Calculated properties

r2SCAN predicts that MgScZr2(110) (Pmm2) (7.7 Å thick film) has a near-Fermi-level density of states (DOS, window half-width ≈ 0.2 eV) of 1.327 states/eV per atom.
r2SCAN gives Mo2AlC(11-20) (R3m) (9.0 Å thick film) a near-Fermi-level density of states (DOS, window half-width ≈ 0.2 eV) of 0.708 states/eV per atom.
HSE06 gives V5Al2(100) (C2/m) (13.7 Å thick film) a near-Fermi-level density of states (DOS, window half-width ≈ 0.2 eV) of 0.584 states/eV per atom.
BLYP predicts that HfMnAu4 (P4/mmm) has a near-Fermi-level density of states (DOS, window half-width ≈ 0.2 eV) of 0.440 states/eV per atom, a degree of spin polarisation around EF of 12.14 % and a highest spin moment of any atom of 3.891 μB.
PBEsol predicts that Ru2CoAg(11-20) (P3m1) (6.7 Å thick film) has a near-Fermi-level density of states (DOS, window half-width ≈ 0.2 eV) of 1.159 states/eV per atom, a degree of spin polarisation around EF of -10.33 % and a highest spin moment of any atom of 1.710 μB.
r2SCAN+SOC predicts that Ta2W2Mo(0001) (R-3m) (13.7 Å thick film) has a near-Fermi-level density of states (DOS, window half-width ≈ 0.2 eV) of 0.783 states/eV per atom.
HSE06 predicts that the (311) surface of Pd (Fm-3m) (3.5 Å film) has a near-Fermi-level density of states (DOS, window half-width ≈ 0.2 eV) of 1.103 states/eV per atom.
HSE06 predicts that HfZn8 (I4/mmm) has a near-Fermi-level density of states (DOS, window half-width ≈ 0.2 eV) of 0.279 states/eV per atom.
HSE06 predicts that Sc2RhPd(110) (P4/mmm) (11.3 Å thick film) has a near-Fermi-level density of states (DOS, window half-width ≈ 0.2 eV) of 0.523 states/eV per atom.
optPBE-vdW predicts that a film with its surfaces parallel to the (110) planes of CoTi2Se4 (~10 Å thick, outermost Se replaced by S) has a near-Fermi-level density of states (DOS, window half-width ≈ 0.2 eV) of 0.562 states/eV per atom, a degree of spin polarisation around EF of -22.42 % and a highest spin moment of any atom of 0.911 μB.
HISS gives the (100) surface of ZrIrP (Pnma) (16.2 Å film) a near-Fermi-level density of states (DOS, window half-width ≈ 0.2 eV) of 0.125 states/eV per atom.
optB88-vdW gives Y2CuGa (Fm-3m) a near-Fermi-level density of states (DOS, window half-width ≈ 0.2 eV) of 0.777 states/eV per atom and a ⟨vF⟩ of 2.247 10⁵ m/s.
r2SCAN gives CoPt6Ni5(010) (Cmmm) (11.4 Å thick film) a near-Fermi-level density of states (DOS, window half-width ≈ 0.2 eV) of 1.009 states/eV per atom, a degree of spin polarisation around EF of -64.88 % and a highest spin moment of any atom of 2.220 μB.
PBEsol gives MgTiCuIn(110) (P4mm) (4.3 Å thick film) a near-Fermi-level density of states (DOS, window half-width ≈ 0.2 eV) of 0.964 states/eV per atom.
PBEsol predicts that a film with its surfaces parallel to the (001) planes of Au2SnBi (thickness ≈ 8 Å, indexed as {10-10} in the underlying hexagonal cell) has a near-Fermi-level density of states (DOS, window half-width ≈ 0.2 eV) of 0.464 states/eV per atom.
r2SCAN gives the (100) surface of CaPd2PAs (I4mm) (8.4 Å film) a near-Fermi-level density of states (DOS, window half-width ≈ 0.2 eV) of 0.370 states/eV per atom.
PBEsol predicts that PdNi3(11-20) (R-3m) (6.4 Å thick film) has a near-Fermi-level density of states (DOS, window half-width ≈ 0.2 eV) of 1.711 states/eV per atom, a degree of spin polarisation around EF of -75.90 % and a highest spin moment of any atom of 0.834 μB.
HSE06 gives dicobalt nitride(100) (Pnnm) (10.6 Å thick film) a near-Fermi-level density of states (DOS, window half-width ≈ 0.2 eV) of 0.352 states/eV per atom.
r2SCAN+D3(BJ) predicts that the (10-10) surface of Ca2Cu3Ga (P63/mmc) (4.6 Å film) has a near-Fermi-level density of states (DOS, window half-width ≈ 0.2 eV) of 0.619 states/eV per atom.
r2SCAN+SOC predicts that ZrTa3Al2C2(11-20) (P3m1) (7.8 Å thick film) has a near-Fermi-level density of states (DOS, window half-width ≈ 0.2 eV) of 0.485 states/eV per atom.
r2SCAN predicts that TiCoGa2(001) (Cmcm) (9.2 Å thick film) has a near-Fermi-level density of states (DOS, window half-width ≈ 0.2 eV) of 0.403 states/eV per atom.
PBEsol predicts that PdNiIn3(10-10) (P-3m1) (7.7 Å thick film) has a near-Fermi-level density of states (DOS, window half-width ≈ 0.2 eV) of 0.457 states/eV per atom.
LDA+SOC predicts that a film with its surfaces parallel to the (0001) planes of Ir4Co (≈11-Å-thick layer, film plane {111} in the underlying cubic frame, outermost Ir exchanged for Pt) has a near-Fermi-level density of states (DOS, window half-width ≈ 0.2 eV) of 1.129 states/eV per atom, a highest spin moment of any atom of 1.139 μB and a maximum magnitude of the site-projected orbital moment of 0.077 μB.
HSEsol predicts that the (10-10) surface of Y3PdAl3Si2 (P-62m) (5.9 Å film) has a near-Fermi-level density of states (DOS, window half-width ≈ 0.2 eV) of 0.281 states/eV per atom.